Relaxed structures from a DFT study of MeOH adsorbed on β-Si3N4(0001) with 6.0 Si-H and 6.0 NH per nm²

They can include metastable forms and reference structures, such as a clean host or a free molecule. Learned potentials proposed many of the starting structures, and made any amorphous part.

A slab (CH40N60OSi45), relaxed in r2SCAN+rVV10 with the first 60 atoms held:
147
Lattice="13.1581 0 0 -6.5791 11.3953 0 0 0 25" pbc="T T F"
H 10.907 0.976 5
H 6.859 1.361 5
H 1.971 1.461 5
H 4.328 4.775 5
H 0.28 5.159 5
H 8.55 5.26 5
H -2.251 8.573 5
H 6.859 8.957 5
H 1.971 9.058 5
H 4.546 1.866 5.36
H -0.657 2.727 5.36
H 9.268 3.005 5.359
H -2.033 5.664 5.36
H 5.922 6.525 5.36
H 2.689 6.803 5.359
H 4.546 9.463 5.36
H -0.657 10.323 5.36
H -3.89 10.602 5.359
N 8.772 0 6.197
Si 10.487 0.212 6.197
Si 7.731 1.379 6.197
Si 1.52 2.207 6.197
N -0.203 2.392 6.197
N 4.609 2.426 6.197
N 8.752 2.779 6.197
N 2.193 3.798 6.197
Si 3.908 4.011 6.197
Si 1.152 5.177 6.197
Si 8.099 6.006 6.197
N -1.97 6.225 6.197
N 6.376 6.191 6.197
N 2.173 6.577 6.197
N -4.386 7.597 6.197
Si -2.672 7.809 6.197
Si 7.731 8.975 6.197
Si 1.52 9.804 6.197
N -0.203 9.989 6.197
N 4.609 10.023 6.197
N -4.406 10.375 6.197
N 4.386 0 7.649
N 10.985 1.02 7.649
N 1.97 1.372 7.649
N 6.782 1.406 7.649
Si 5.059 1.591 7.649
Si -1.152 2.42 7.649
Si 9.251 3.586 7.649
N -2.193 3.799 7.649
N 4.406 4.818 7.649
N 0.203 5.205 7.649
N 8.549 5.171 7.649
Si -1.52 5.389 7.649
Si 5.427 6.218 7.649
Si 2.672 7.384 7.649
N 4.386 7.597 7.649
N -2.173 8.617 7.649
N 1.97 8.969 7.649
N 6.782 9.003 7.649
Si 5.059 9.188 7.649
Si -1.152 10.017 7.649
Si -3.908 11.183 7.649
N 8.77 -0.001 9.116
Si 10.488 0.2 9.095
Si 7.739 1.385 9.094
Si 1.514 2.211 9.096
N -0.215 2.387 9.104
N 4.613 2.415 9.107
N 8.76 2.79 9.102
N 2.194 3.799 9.107
Si 3.908 4.005 9.092
Si 1.161 5.184 9.092
Si 8.089 6.011 9.094
N -1.962 6.21 9.103
N 6.36 6.191 9.103
N 2.181 6.591 9.104
N -4.385 7.597 9.111
Si -2.668 7.798 9.096
Si 7.74 8.982 9.095
Si 1.507 9.805 9.097
N -0.217 9.989 9.102
N 4.616 10.01 9.105
N -4.402 10.389 9.1
N 10.963 1.019 10.535
N 2.004 1.395 10.539
N 6.795 1.394 10.543
N 4.371 4.834 10.53
N 0.215 5.178 10.53
N 8.558 5.187 10.533
N -2.188 8.613 10.536
N 1.973 8.984 10.541
N 6.798 8.987 10.537
Si 5.077 1.581 10.562
Si -1.162 2.404 10.565
Si 9.245 3.604 10.563
Si -1.5 5.387 10.567
Si 5.417 6.208 10.567
Si 2.664 7.399 10.571
Si 5.084 9.188 10.57
Si -1.159 9.999 10.569
Si -3.913 11.19 10.566
N -2.192 11.392 10.649
N -2.192 3.797 10.674
N 4.387 7.601 10.685
N -0.149 2.362 11.948
N 8.709 2.741 11.95
Si 10.484 0.247 12.009
Si 7.729 1.338 12
Si 1.553 2.18 12.017
N 4.638 2.471 11.994
Si 3.896 4.041 11.997
Si 1.13 5.131 11.999
Si 8.143 5.999 12.006
N 6.434 6.155 11.953
N -1.973 6.281 11.951
N 2.124 6.528 11.951
Si -2.674 7.847 12.015
Si 7.717 8.956 12.01
Si 1.541 9.79 12.015
N -0.156 9.987 11.959
N 4.616 10.087 11.956
N -4.437 10.338 11.956
N 2.202 3.779 12.138
N -4.382 7.596 12.157
N 2.202 11.385 12.166
H 5.414 2.463 12.651
H -0.614 2.635 12.803
H 9.229 2.968 12.787
H -2.006 5.731 12.799
H 5.989 6.523 12.784
H 2.601 6.785 12.805
H 4.561 9.528 12.798
H -0.636 10.356 12.778
H -3.858 10.537 12.771
H 4.26 0.797 13.137
H 10.949 1.038 13.171
H 1.964 1.386 13.189
H 6.819 1.381 13.174
H 4.4 4.792 13.167
H 0.224 5.135 13.169
H 8.586 5.192 13.166
H -2.197 8.618 13.179
H 1.993 8.986 13.174
H 6.793 8.96 13.168
O 4.332 0.057 13.767
C 4.313 0.609 15.077
H 5.16 1.285 15.24
H 3.382 1.151 15.27
H -2.188 11.176 15.779

A slab (CH40N60OSi45), relaxed in r2SCAN+rVV10 with the first 60 atoms held:
147
Lattice="13.1581 0 0 -6.5791 11.3953 0 0 0 25" pbc="T T F"
H 10.907 0.976 5
H 6.859 1.361 5
H 1.971 1.461 5
H 4.328 4.775 5
H 0.28 5.159 5
H 8.55 5.26 5
H -2.251 8.573 5
H 6.859 8.957 5
H 1.971 9.058 5
H 4.546 1.866 5.36
H -0.657 2.727 5.36
H 9.268 3.005 5.359
H -2.033 5.664 5.36
H 5.922 6.525 5.36
H 2.689 6.803 5.359
H 4.546 9.463 5.36
H -0.657 10.323 5.36
H -3.89 10.602 5.359
N 8.772 0 6.197
Si 10.487 0.212 6.197
Si 7.731 1.379 6.197
Si 1.52 2.207 6.197
N -0.203 2.392 6.197
N 4.609 2.426 6.197
N 8.752 2.779 6.197
N 2.193 3.798 6.197
Si 3.908 4.011 6.197
Si 1.152 5.177 6.197
Si 8.099 6.006 6.197
N -1.97 6.225 6.197
N 6.376 6.191 6.197
N 2.173 6.577 6.197
N -4.386 7.597 6.197
Si -2.672 7.809 6.197
Si 7.731 8.975 6.197
Si 1.52 9.804 6.197
N -0.203 9.989 6.197
N 4.609 10.023 6.197
N -4.406 10.375 6.197
N 4.386 0 7.649
N 10.985 1.02 7.649
N 1.97 1.372 7.649
N 6.782 1.406 7.649
Si 5.059 1.591 7.649
Si -1.152 2.42 7.649
Si 9.251 3.586 7.649
N -2.193 3.799 7.649
N 4.406 4.818 7.649
N 0.203 5.205 7.649
N 8.549 5.171 7.649
Si -1.52 5.389 7.649
Si 5.427 6.218 7.649
Si 2.672 7.384 7.649
N 4.386 7.597 7.649
N -2.173 8.617 7.649
N 1.97 8.969 7.649
N 6.782 9.003 7.649
Si 5.059 9.188 7.649
Si -1.152 10.017 7.649
Si -3.908 11.183 7.649
N 8.773 0.001 9.114
Si 10.49 0.202 9.094
Si 7.739 1.387 9.095
Si 1.506 2.21 9.095
N -0.219 2.39 9.1
N 4.615 2.411 9.105
N 8.76 2.79 9.102
N 2.192 3.797 9.113
Si 3.908 3.999 9.094
Si 1.16 5.185 9.095
Si 8.089 6.01 9.095
N -1.962 6.213 9.101
N 6.361 6.191 9.103
N 2.182 6.59 9.104
N -4.385 7.598 9.112
Si -2.668 7.798 9.095
Si 7.741 8.983 9.094
Si 1.508 9.809 9.094
N -0.219 9.99 9.105
N 4.617 10.01 9.104
N -4.397 10.389 9.105
N 10.973 1.018 10.537
N 1.968 1.387 10.539
N 6.793 1.388 10.537
N 4.384 4.818 10.534
N 0.214 5.195 10.535
N 8.558 5.189 10.534
N -2.188 8.609 10.54
N 1.981 8.989 10.534
N 6.794 8.984 10.534
Si 5.078 1.589 10.569
Si -1.16 2.412 10.566
Si 9.244 3.602 10.566
Si -1.504 5.388 10.565
Si 5.417 6.202 10.567
Si 2.664 7.402 10.566
Si 5.079 9.184 10.565
Si -1.163 10 10.57
Si -3.919 11.199 10.571
N 4.384 -0.001 10.685
N -2.193 3.8 10.658
N 4.386 7.597 10.679
Si 10.474 0.244 11.999
Si 7.709 1.363 12.01
Si 1.548 2.205 12.009
N -0.156 2.398 11.959
N 4.601 2.49 11.953
N 8.71 2.748 11.952
Si 3.893 4.051 12.007
Si 1.122 5.157 12.009
Si 8.136 5.992 12.009
N 6.431 6.164 11.951
N -1.987 6.268 11.958
N 2.124 6.546 11.953
Si -2.68 7.835 12.012
Si 7.703 8.941 12.008
Si 1.559 9.797 12.007
N -0.145 9.963 11.955
N 4.602 10.081 11.951
N -4.46 10.336 11.955
N 8.773 0.004 12.162
N 2.19 3.804 12.162
N 8.772 7.593 12.163
H -0.574 2.92 12.724
H 4.533 1.929 12.792
H 9.196 3.039 12.795
H -2.116 5.661 12.76
H 5.974 6.483 12.795
H 2.638 6.775 12.794
H 4.535 9.519 12.789
H -0.6 10.293 12.796
H -3.941 10.561 12.794
H 10.964 0.996 13.183
H 2 1.4 13.168
H 6.794 1.374 13.175
H 4.367 4.838 13.169
H 0.209 5.174 13.173
H 8.574 5.193 13.174
H -2.209 8.624 13.173
H 2.007 8.998 13.171
H 6.784 8.957 13.169
H 10.949 2.54 14.096
O 10.888 3.505 14.07
H -2.349 5.092 15.332
C -2.238 4.011 15.402
H -1.287 3.789 15.893
H 10.098 3.615 16.004

A slab (CH40N60OSi45), relaxed in r2SCAN+rVV10 with the first 60 atoms held:
147
Lattice="13.1581 0 0 -6.5791 11.3953 0 0 0 25" pbc="T T F"
H 10.907 0.976 5
H 6.859 1.361 5
H 1.971 1.461 5
H 4.328 4.775 5
H 0.28 5.159 5
H 8.55 5.26 5
H -2.251 8.573 5
H 6.859 8.957 5
H 1.971 9.058 5
H 4.546 1.866 5.36
H -0.657 2.727 5.36
H 9.268 3.005 5.359
H -2.033 5.664 5.36
H 5.922 6.525 5.36
H 2.689 6.803 5.359
H 4.546 9.463 5.36
H -0.657 10.323 5.36
H -3.89 10.602 5.359
N 8.772 0 6.197
Si 10.487 0.212 6.197
Si 7.731 1.379 6.197
Si 1.52 2.207 6.197
N -0.203 2.392 6.197
N 4.609 2.426 6.197
N 8.752 2.779 6.197
N 2.193 3.798 6.197
Si 3.908 4.011 6.197
Si 1.152 5.177 6.197
Si 8.099 6.006 6.197
N -1.97 6.225 6.197
N 6.376 6.191 6.197
N 2.173 6.577 6.197
N -4.386 7.597 6.197
Si -2.672 7.809 6.197
Si 7.731 8.975 6.197
Si 1.52 9.804 6.197
N -0.203 9.989 6.197
N 4.609 10.023 6.197
N -4.406 10.375 6.197
N 4.386 0 7.649
N 10.985 1.02 7.649
N 1.97 1.372 7.649
N 6.782 1.406 7.649
Si 5.059 1.591 7.649
Si -1.152 2.42 7.649
Si 9.251 3.586 7.649
N -2.193 3.799 7.649
N 4.406 4.818 7.649
N 0.203 5.205 7.649
N 8.549 5.171 7.649
Si -1.52 5.389 7.649
Si 5.427 6.218 7.649
Si 2.672 7.384 7.649
N 4.386 7.597 7.649
N -2.173 8.617 7.649
N 1.97 8.969 7.649
N 6.782 9.003 7.649
Si 5.059 9.188 7.649
Si -1.152 10.017 7.649
Si -3.908 11.183 7.649
N 8.771 0.001 9.111
Si 10.487 0.201 9.094
Si 7.738 1.388 9.096
Si 1.509 2.211 9.095
N -0.217 2.393 9.103
N 4.616 2.414 9.102
N 8.761 2.793 9.103
N 2.194 3.797 9.116
Si 3.913 4 9.097
Si 1.162 5.184 9.095
Si 8.087 6.011 9.092
N -1.96 6.217 9.104
N 6.36 6.19 9.104
N 2.182 6.59 9.105
N -4.387 7.597 9.107
Si -2.672 7.803 9.096
Si 7.735 8.979 9.092
Si 1.509 9.809 9.095
N -0.217 9.985 9.1
N 4.616 10.01 9.103
N -4.399 10.385 9.107
N 10.966 1.02 10.533
N 1.974 1.389 10.543
N 6.793 1.396 10.536
N 4.391 4.814 10.541
N 0.215 5.186 10.535
N 8.566 5.194 10.53
N -2.211 8.635 10.539
N 1.976 8.991 10.537
N 6.786 8.966 10.53
N 4.388 0.003 10.649
Si 5.078 1.594 10.569
Si -1.165 2.407 10.563
Si 9.243 3.605 10.567
Si -1.501 5.389 10.565
Si 5.418 6.204 10.571
Si 2.659 7.405 10.57
Si 5.073 9.184 10.567
Si -1.155 10.009 10.566
Si -3.908 11.203 10.562
N -2.192 3.8 10.674
N 4.381 7.596 10.685
N -0.149 2.373 11.95
N -1.972 6.287 11.948
Si 10.47 0.254 12.006
Si 7.699 1.358 12.015
Si 1.556 2.226 12
N 4.587 2.469 11.959
N 8.705 2.748 11.951
Si 3.909 4.037 12.015
Si 1.123 5.158 12.009
Si 8.149 6.01 11.999
N 6.442 6.172 11.951
N 2.115 6.551 11.956
Si -2.665 7.853 12.017
Si 7.71 8.95 11.997
Si 1.544 9.802 12.01
N -0.155 9.981 11.956
N 4.611 10.091 11.953
N -4.46 10.378 11.994
N -4.374 7.615 12.138
N 8.77 0.004 12.157
N 2.197 3.812 12.166
H -4.84 11.054 12.652
H 4.511 1.869 12.779
H -0.605 2.711 12.787
H 9.198 2.995 12.798
H -1.976 5.747 12.803
H 5.982 6.458 12.805
H 2.626 6.783 12.798
H 4.515 9.523 12.785
H -0.617 10.383 12.771
H -2.821 10.892 13.136
H 10.947 1.041 13.166
H 1.974 1.417 13.174
H 6.794 1.385 13.179
H 4.379 4.83 13.174
H 0.205 5.164 13.171
H 8.599 5.223 13.169
H -2.183 8.606 13.189
H 2.002 9 13.168
H 6.808 9.011 13.167
O -2.214 11.319 13.767
C -2.689 11.031 15.075
H 2.891 0.056 15.241
H -2.721 9.953 15.261
H 4.581 0.094 15.78

A slab (CH40N60OSi45), relaxed in r2SCAN+rVV10 with the first 60 atoms held:
147
Lattice="13.1581 0 0 -6.5791 11.3953 0 0 0 25" pbc="T T F"
H 10.907 0.976 5
H 6.859 1.361 5
H 1.971 1.461 5
H 4.328 4.775 5
H 0.28 5.159 5
H 8.55 5.26 5
H -2.251 8.573 5
H 6.859 8.957 5
H 1.971 9.058 5
H 4.546 1.866 5.36
H -0.657 2.727 5.36
H 9.268 3.005 5.359
H -2.033 5.664 5.36
H 5.922 6.525 5.36
H 2.689 6.803 5.359
H 4.546 9.463 5.36
H -0.657 10.323 5.36
H -3.89 10.602 5.359
N 8.772 0 6.197
Si 10.487 0.212 6.197
Si 7.731 1.379 6.197
Si 1.52 2.207 6.197
N -0.203 2.392 6.197
N 4.609 2.426 6.197
N 8.752 2.779 6.197
N 2.193 3.798 6.197
Si 3.908 4.011 6.197
Si 1.152 5.177 6.197
Si 8.099 6.006 6.197
N -1.97 6.225 6.197
N 6.376 6.191 6.197
N 2.173 6.577 6.197
N -4.386 7.597 6.197
Si -2.672 7.809 6.197
Si 7.731 8.975 6.197
Si 1.52 9.804 6.197
N -0.203 9.989 6.197
N 4.609 10.023 6.197
N -4.406 10.375 6.197
N 4.386 0 7.649
N 10.985 1.02 7.649
N 1.97 1.372 7.649
N 6.782 1.406 7.649
Si 5.059 1.591 7.649
Si -1.152 2.42 7.649
Si 9.251 3.586 7.649
N -2.193 3.799 7.649
N 4.406 4.818 7.649
N 0.203 5.205 7.649
N 8.549 5.171 7.649
Si -1.52 5.389 7.649
Si 5.427 6.218 7.649
Si 2.672 7.384 7.649
N 4.386 7.597 7.649
N -2.173 8.617 7.649
N 1.97 8.969 7.649
N 6.782 9.003 7.649
Si 5.059 9.188 7.649
Si -1.152 10.017 7.649
Si -3.908 11.183 7.649
N 8.773 0.001 9.113
Si 10.489 0.202 9.094
Si 7.738 1.386 9.095
Si 1.507 2.211 9.095
N -0.218 2.39 9.099
N 4.615 2.412 9.104
N 8.76 2.79 9.104
N 2.192 3.798 9.113
Si 3.908 3.999 9.094
Si 1.16 5.185 9.095
Si 8.089 6.011 9.095
N -1.962 6.213 9.101
N 6.361 6.192 9.103
N 2.182 6.59 9.104
N -4.385 7.598 9.112
Si -2.668 7.798 9.096
Si 7.741 8.983 9.094
Si 1.508 9.809 9.094
N -0.22 9.989 9.105
N 4.617 10.011 9.104
N -4.397 10.389 9.104
N 10.97 1.021 10.536
N 1.97 1.388 10.538
N 6.792 1.384 10.536
N 4.384 4.819 10.533
N 0.214 5.196 10.535
N 8.56 5.19 10.534
N -2.188 8.609 10.54
N 1.982 8.99 10.534
N 6.794 8.985 10.534
Si 5.077 1.588 10.569
Si -1.159 2.413 10.565
Si 9.246 3.604 10.566
Si -1.503 5.39 10.567
Si 5.417 6.204 10.566
Si 2.665 7.403 10.566
Si 5.079 9.186 10.566
Si -1.163 9.999 10.57
Si -3.919 11.199 10.571
N -2.192 3.801 10.658
N 4.387 7.598 10.68
N -2.195 11.394 10.684
Si 10.472 0.248 11.998
Si 7.705 1.361 12.009
Si 1.549 2.206 12.007
N -0.154 2.398 11.956
N 4.602 2.49 11.952
N 8.705 2.75 11.953
Si 3.895 4.052 12.007
Si 1.124 5.158 12.009
Si 8.136 5.995 12.008
N 6.431 6.165 11.951
N -1.987 6.267 11.96
N 2.125 6.548 11.953
Si -2.679 7.834 12.013
Si 7.703 8.943 12.008
Si 1.559 9.797 12.006
N -0.145 9.963 11.955
N 4.602 10.085 11.951
N -4.46 10.338 11.955
N 8.772 0.006 12.159
N 2.192 3.804 12.162
N -4.386 7.595 12.163
H -0.575 2.926 12.716
H 4.532 1.929 12.791
H 9.097 3.108 12.817
H -2.12 5.66 12.763
H 5.974 6.485 12.795
H 2.64 6.776 12.794
H 4.539 9.525 12.791
H -0.602 10.282 12.799
H -3.942 10.563 12.794
H 10.958 1.004 13.182
H 2.001 1.401 13.166
H 6.795 1.381 13.177
H 4.369 4.838 13.169
H 0.212 5.175 13.174
H 8.573 5.196 13.174
H -2.209 8.626 13.173
H 2.008 9.001 13.171
H 6.784 8.958 13.169
H 10.923 2.579 13.933
O 10.999 3.535 14.069
C -1.596 3.767 15.358
H -0.615 3.293 15.461
H -1.473 4.844 15.46
H 10.904 3.41 16.156
